{"compound": "clean (10-10) surface of GaN", "system": "surface Ga atom (bonded to 3 N, and to C of the adsorbate; 0.1 Å above the adsorbate-free surface's top heavy atom; one of 2 alike) beside reacted AlMe3 (split into CH3Al (on Ga and N) and 2 × CH3 (on Ga)), adsorbed at an areal density of 1.01/nm²", "method": "r2SCAN on r2SCAN+rVV10 geometries", "remark": "other products may be lower", "Bader effective charge of gallium in the ground state [e]": 1.48, "Bader charge on core-ionised Ga, counting the hole's positive charge [e]": 1.78}